Calculated properties

According to PBEsol, the Hf_Sc defect in intermetallic SrMgSc₂Au₄ (R3̄m) (1 in 8) has a substitution energy of 0.74 eV. According to HISS, the neutral Mg_Pd defect (5-fold site) in strontium magnesium palladium germanide Sr₂MgPd₃Ge₄ (P4̄m2) (30-atom cell) has a DOS near E_F (about ±0.4 eV) of 0.368 states/eV per atom. According to MACE-MPA-0 (machine-learned potential), intermetallic SrNi₄In₂(101) (I4/mcm) (13.8 Å film) has a surface energy σ of 1.05 J/m^2. At the TM level, the Pt_Ru defect in WC-type RuB (1 in 18) shows a DOS near E_F (about ±0.4 eV) of 0.310 states/eV per atom.